{"formula": "GeSi2N4", "sg": "P21/m, No. 11", "case": "Ga at the Ge position, 1 in 4", "xc": "revPBE+D3", "remark": "doubtful: it includes the strain energy of another functional's geometry", "energy of substitution [eV]": 0.4}
{"formula": "ordered Cd0.75Zn0.25Te0.5Se0.5", "sg": "Cmm2, No. 35", "xc": "PBE+D3(BJ)", "electron band mass [m_0]": 0.05}
{"formula": "YInGa4Al2N8", "sg": "Cm, No. 8", "xc": "MACE-MPA-0 (machine-learned potential)", "B0 [GPa]": 142}
{"formula": "ordered WSSe0.5Te0.5", "sg": "P3m1, No. 156", "case": "Mo at the W position (next to 3 S and 3 Te), 1 in 8", "xc": "rev-vdW-DF2", "energy of substitution [eV]": -0.5}
{"formula": "Ga2Cu", "case": "(110) film, about 10 Å thick, with Co for the outermost Ga", "xc": "GGA-PBEsol", "magnetization M [μB per atom]": 0.4}
{"formula": "Fe3Co2Ni", "sg": "Cmmm", "case": "(010) surface, 17.5 Å film", "xc": "r2SCAN+rVV10", "remark": "doubtful: it includes the strain energy of another functional's geometry", "surface energy σ [J m⁻²]": 2.9}
{"formula": "B4N3P", "sg": "R-3m, No. 166", "case": "2D form, 3 layers", "xc": "r²SCAN", "remark": "doubtful", "E_vac − E_CBM [eV]": 2.8}
{"formula": "ordered HfSi0.5Ge0.5O4", "sg": "Fmm2, No. 42", "xc": "MACE-MPA-0 (machine-learned potential)", "cell volume per atom [Å3/atom]": 25}
{"formula": "Li2NbBiO6", "sg": "R3, No. 146", "case": "W at the Bi position, 1 in 4", "xc": "PET-MAD-S 1.6 (machine-learned potential)", "energy of substitution [eV]": -6.7}
{"formula": "YScSi2O7", "sg": "C2", "case": "Al substituting for Si, 1 in 6", "xc": "r2SCAN+D3(BJ)-ATM", "net spin magnetisation per cell [μ_B]": 1, "highest spin magnetic moment among all atomic sites [μ_B]": 0.541}
{"formula": "CdTiPAs", "sg": "R3m, No. 160", "xc": "PET-OMat-S (machine-learned potential)", "stiffness matrix element C44 [GPa]": 6.03}
{"formula": "Bi", "case": "(11-20) film, about 9 Å thick", "xc": "GGA-PBEsol", "cell length a [Å]": 4.675, "unit cell dimension b [Å]": 7.845, "average nearest-neighbor distance ⟨dNN⟩ [Å]": 3.025, "z_max − z_min of the atomic positions [Å]": 6.550}
{"formula": "PtCu6", "sg": "C2/m, No. 12", "case": "(100) surface, 4.3 Å film", "xc": "GGA-PBEsol", "mean density of states in a window of roughly ±0.2 eV centred on EF [states/eV per atom]": 0.395}
{"formula": "Sr2N", "sg": "R-3m", "case": "(11-20) surface, 3.8 Å film", "xc": "r²SCAN", "E_vac − EF [eV]": 1.8}
{"formula": "ordered In0.25Ga0.75Se0.5S0.5", "sg": "P3m1, No. 156", "case": "neutral antisite In on the Ga sublattice (next to 1 In and 3 S), 32-atom cell, from the pure elements", "xc": "PBE+D3(BJ)", "formation energy E_f [eV]": 0.2}
{"formula": "ordered WTaS1.5Te0.5Se2", "sg": "P3m1, No. 156", "xc": "rVV10", "cell volume per atom [Å3/atom]": 22}